Computed values

| Compound | System | Theory | Remark | Result |
|---|---|---|---|---|
| initially bare ZrO2(-111) (monoclinic phase) + 10.5 HF/nm² adsorbed | periodic surface cell, 1.33 nm² in area | r2SCAN+rVV10 | a rebuilt layer, which a real surface needn't reach; from a provisional projection | F-Zr ICOHP (avg.), added F attached to 1 Zr -5.48 eV; mean BO(F–Zr) by ICOBI, added F bonded to 1 Zr 0.66 |
| BBB(a) → B2(a) + B(a) on the Si-terminated (112) face of the tetragonal polymorph of MoSi2 | - | rev-vdW-DF2 | the saddle has no imaginary mode on a rigid slab; the surface itself rearranges; the barrier may be too low, as DFT didn't follow the whole path | transition-state B–B bond length for the bond being broken 2.92 Å; Bader charge on the adsorbate in the transition state (net) -3.17 e; ZPE correction to E_a,fwd -0.01 eV |
| (0001)-oriented α-Al2O3 with a hydroxylated surface containing 15.3 bridged OH groups/nm² | etch step *Al + *OH + HCl(g) → *Al-Cl + H2O(g) (HCl turning OH into H2O), periodic surface cell, 1.37 nm² in area | rev-vdW-DF2//r2SCAN+rVV10 | not checked against measurements | adsorption energy of the reactant in the initial state, negative when bound -0.45 eV; ΔE_rxn (separated reactants → separated products) 0.32 eV |
| gas-phase dissociative ionization e⁻ + nPrSH → C2H5⁺ + CH2SH + 2 e⁻ | parent molecule: 1-propanethiol | ωB97M-V//ωB97X-D3(BJ) | not checked against measurements | thermodynamic threshold energy at 0 K 11.48 eV |